{"formula": "trigonal La6NiGe2S14(10-10) slab", "sg": "No. 143", "case": "top layer S, then S and La, from the bulk band edges", "xc": "HSE06", "electron affinity (EA) [eV]": 3.57}
{"formula": "monoclinic Rb2TbScTe4", "sg": "No. 10", "case": "Mg-on-Sc substitution, under the most favorable growth conditions for the defect", "xc": "r2SCAN+rVV10 with HSE06 band edges", "remark": "further charges may be stable", "formation energy ΔE_f with the Fermi level at the center of the bandgap [eV]": 0.16}
{"formula": "GaGeO3", "sg": "P-31m", "case": "(10-11) surface, ending in O over Ga, from the bulk band edges", "xc": "HSE06", "ionization potential [eV]": 7.32}
{"formula": "tetragonal Mo5B2P", "sg": "No. 140", "case": "B–Mo antisite pair, charge: 0", "xc": "r2SCAN", "remark": "ends as another defect, in which an exchanged atom lies far from the site that it was given", "formation energy of a close antisite pair [eV]": 5.12}
{"formula": "BaCrF5", "sg": "P212121", "case": "(010) surface, ending in half a plane of F over BaCrF, F, half a plane of F and F, from the bulk band edges", "xc": "r2SCAN+U", "ionization potential [eV]": 7.09}
{"formula": "Ba8RhIr2", "sg": "C2/m", "xc": "r2SCAN+rVV10", "layer thickness d (between outermost atomic centres) [Å]": 4.51, "bulk layer spacing d [Å]": 7.58, "shortest interlayer contact [Å]": 4.58}
{"formula": "C15 ScAl2(111) slab", "sg": "No. 227", "case": "top layer 3 Al, then Sc", "xc": "r2SCAN", "workfunction [eV]": 4.37}
{"formula": "orthorhombic TiGeO4", "sg": "No. 65", "case": "Ge–Ti antisite pair, charge: 0", "xc": "r2SCAN", "formation energy of a close antisite pair [eV]": 0.37}
{"formula": "spinel MnCr2S4(100) slab", "case": "top layer a half layer of Mn, then 2 S, from the bulk band edges", "xc": "HSE06", "electron affinity (EA) [eV]": 4.68}
{"formula": "thortveitite-type In2Si2O7(110) slab", "case": "top layer 2 O, then In, from the bulk band edges", "xc": "HSE06", "ionization potential [eV]": 8.60}
{"formula": "rhombohedral ScInS2", "sg": "No. 166", "case": "S vacancy defect, under the most favorable growth conditions for the defect", "xc": "r2SCAN with HSE06 band edges", "formation energy ΔE_f with the Fermi level at the center of the bandgap [eV]": 1.82}
{"formula": "orthorhombic TaVO5(101) slab", "sg": "No. 62", "case": "top layer a half layer of O, then Ta, from the bulk band edges", "xc": "r2SCAN", "ionization potential [eV]": 9.16}
{"formula": "orthorhombic HfZr2N(021) slab", "sg": "No. 36", "case": "top layer Hf, then Hf and N", "xc": "r2SCAN", "workfunction [eV]": 3.54}
{"formula": "triclinic Y3CuO6(110) slab", "sg": "No. 2", "case": "top layer O, then O and Y, from the bulk band edges", "xc": "r2SCAN", "ionization potential [eV]": 5.98}
{"formula": "rhombohedral CuAlP2Se6", "sg": "No. 146", "case": "Br-on-Se substitution, site multiplicity 9, Wyckoff letter b, coordinates 0.01, 0.35, 0.15", "xc": "HSE06", "ε(+1/-1) − E_v [eV]": 1.12, "E_c − ε(+1/-1) [eV]": 1.14}
{"formula": "monoclinic Ac(NO3)(OH)2", "sg": "No. 4", "xc": "r2SCAN+rVV10", "theoretical smallest direct gap [eV]": 3.85, "theoretical E_g (with SOC) [eV]": 3.72}